Simulation summary

1. Fe$_9$NbTi$_2$ [R$\bar{3}$m]: r²SCAN Fe–Fe nearest-neighbor distance 2.38 angstrom, nearest-neighbour bond length d(Ti–Fe) 2.76 angstrom, nearest-neighbour bond length d(Nb–Fe) 2.78 angstrom
2. IrCoYb$_2$O$_6$ [C2/m]: r2SCAN+U nearest-neighbour bond length d(Ir–O) 1.99 angstrom, nearest-neighbour bond length d(Co–O) 2.00 angstrom, nearest-neighbour bond length d(Yb–O) 2.21 angstrom
3. Ga$_3$RuTi$_6$ [P2$_1$/m]: r²SCAN nearest-neighbour bond length d(Ti–Ru) 2.60 angstrom, nearest-neighbour bond length d(Ti–Ga) 2.66 angstrom, Ti–Ti nearest-neighbor distance 2.74 angstrom
4. AuZnO$_2$ [R$\bar{3}$m]: r²SCAN nearest-neighbour bond length d(Au–O) 1.98 angstrom, nearest-neighbour bond length d(Zn–O) 2.05 angstrom
5. Na$_2$CuV$_2$O$_4$F$_6$·2H$_2$O [P2$_1$/c]: r2SCAN+U nearest-neighbour bond length d(O–H) 0.98 angstrom, nearest-neighbour bond length d(V–O) 1.60 angstrom, nearest-neighbour bond length d(V–F) 1.87 angstrom, nearest-neighbour bond length d(Cu–O) 1.94 angstrom, nearest-neighbour bond length d(Na–F) 2.25 angstrom
6. ZnAgLa$_4$ [P4/mmm]: r²SCAN nearest-neighbour bond length d(La–Zn) 3.23 angstrom, nearest-neighbour bond length d(La–Ag) 3.29 angstrom
7. Zr2Pd3Au3 [R32]: r²SCAN nearest-neighbour bond length d(Pd–Au) 2.59 angstrom, nearest-neighbour bond length d(Zr–Pd) 2.88 angstrom
8. filled beta-Mn-type Pd$_2$Mo$_3$N: r²SCAN nearest-neighbour bond length d(Mo–N) 2.14 angstrom, Pd–Pd nearest-neighbor distance 2.57 angstrom
9. Ga$_2$Pd$_9$Sc [P4/mmm]: r²SCAN nearest-neighbour bond length d(Pd–Ga) 2.72 angstrom, Pd–Pd nearest-neighbor distance 2.73 angstrom, nearest-neighbour bond length d(Sc–Pd) 2.78 angstrom
10. ScMg2Ga [P4/mmm]: r²SCAN Mg–Mg nearest-neighbor distance 2.96 angstrom, nearest-neighbour bond length d(Sc–Ga) 2.96 angstrom
11. InZn$_3$Ba$_4$ [I4/mmm]: r²SCAN nearest-neighbour bond length d(Ba–Zn) 3.55 angstrom, nearest-neighbour bond length d(Ba–In) 3.61 angstrom
12. K2TlScCl6 [R3]: r2SCAN+rVV10 nearest-neighbour bond length d(Sc–Cl) 2.49 angstrom, nearest-neighbour bond length d(Tl–Cl) 3.04 angstrom, nearest-neighbour bond length d(K–Cl) 3.06 angstrom